DFT results

## monoclinic Cd$_{3}$ZnS$_{3}$Te (space group #6), (010) plane strained biaxially by +0.5%
DFT (r2SCAN) results
volume: 26.2 Å³ per atom

## orthorhombic TiGe (space group #63)
DFT-PBEsol results
lowest optical phonon at the zone centre (negative if imaginary): 107.0 cm⁻¹

## rhombohedral BaPdZnGa (space group #160)
DFT (r2SCAN) results
resistivity from phonons at 300 K (in the basal plane): 26.67 μΩ cm
resistivity from phonons at 300 K (along c): 175.6 μΩ cm
electron-phonon coupling constant λ: 0.700
electrons' mean free path at 300 K: 4.370 nm

## trigonal In$_{7}$Sn$_{2}$ (space group #162), (11$\bar{2}$0) plane strained biaxially by -0.8%
r2SCAN+SOC results
calculated band gap: 0.00 eV

## LiZrRuBi (space group F-43m)
DFT (r2SCAN) results
formation energy: -0.45 eV per atom

## tetragonal MnGaGe (space group #129)
hybrid DFT (HSE06) results
remark: without LO-TO splitting
highest zone-center phonon frequency: 241 cm⁻¹

## cubic LaAuCu$_{4}$ (space group #216)
DFT (r2SCAN) results
volume: 15.8 Å³ per atom

## monoclinic Sb$_{2}$Se$_{2}$ICl (space group #12)
r2SCAN+D3(BJ) results
formation energy: -0.52 eV per atom

## orthorhombic ordered Ta$_{0.5}$Nb$_{0.5}$Mo$_{4}$ (space group #65), (001) plane strained biaxially by -1%
hybrid DFT (HSE06) results
calculated band gap: 0.00 eV

## orthorhombic WO$_{3}$ (tungstia) (space group #57), -0.75% uniaxial strain parallel to [100]
hybrid DFT (HSE06) results
calculated smallest direct gap: 2.755 eV
lab value: unstrained WO3 (P21/c): smallest direct gap = 3.5 eV (direct optical gap, photoelectrochemical)

## MoN2 (space group P-6m2), -1% biaxial strain in the (0001) plane
rVV10 results
energy relative to the unstrained cell: 3.883 meV/atom
mean in-plane stress, positive in tension: -6.203 GPa

## LiNbTe2 (space group P63/mmc)
DFT-PBEsol results
volume: 22.0 Å³ per atom

## orthorhombic SrZnNiSi$_{2}$N (space group #22)
DFT-PBEsol results
density of states within about 0.4 eV of the Fermi level: 0.330 states/eV per atom
highest zone-centre vibration of the computed cell: 968.9 cm⁻¹
energy of mixing from SrNi2Si2N and SrZn2Si2N in the I4/mmm structure: 18 meV/atom

## orthorhombic LaPd$_{4}$Zn (space group #65), (100) plane strained biaxially by -3%
DFT (r2SCAN) results
volume: 17.6 Å³ per atom

## monoclinic AgSn$_{2}$Br$_{5}$ (space group #15)
DFT (LDA) results
mean electron effective mass: 0.63 electron masses

## orthorhombic ordered BaS$_{0.2}$Se$_{0.8}$ (space group #71)
DFT-PBEsol results
shear modulus (Hill average): 23.39 GPa
Young's modulus (Hill average): 59.07 GPa
Poisson's ratio (Hill average): 0.263
longitudinal speed of sound in a polycrystal: 3.824 km/s
transverse speed of sound in a polycrystal: 2.170 km/s

## rhombohedral LaSeF (lanthanum fluoroselenide) (space group #166)
PET-MAD-S 1.6 (machine-learned potential) results
elastic constant C44: 13.21 GPa
Poisson's ratio (Hill average): 0.280
longitudinal speed of sound in a polycrystal: 3.811 km/s
transverse speed of sound in a polycrystal: 2.107 km/s
elastic Debye temperature: 238.5 K

## Cs3RbPd2TeSe3 (space group P1)
vdW-DF3-opt2 results
volume: 32.6 Å³ per atom

## rhombohedral Ga$_{5}$N$_{2}$As$_{2}$Sb (space group #160), under biaxial strain of +2% in the (0001) plane, other dimensions fixed
DFT-PBEsol results
remark: doubtful: differences from other cells or methods may come from unequal k-meshes, smearings or other settings; without LO-TO splitting
highest zone-center phonon frequency: 584 cm⁻¹

## tetragonal In$_{4}$C$_{2}$SSe (space group #82)
DFT (r2SCAN) results
hole mass (harmonic mean over directions): 0.178 m_e

## LaTiPt2Ge2 (space group P-3m1)
rev-vdW-DF2 results
volume: 19.1 Å³ per atom

## trigonal LiScTe$_{2}$ (space group #164)
hybrid DFT (HSE06) results
calculated band gap: 1.25 eV

## tetragonal Sr$_{3}$Al (space group #123)
r2SCAN+rVV10 results
formation energy: -0.06 eV per atom

## rhombohedral Ge$_{3}$Sn$_{2}$S$_{3}$Se$_{2}$ (space group #160), pressurized to 2 GPa
hybrid DFT (HSE06) results
calculated smallest direct gap: 0.394 eV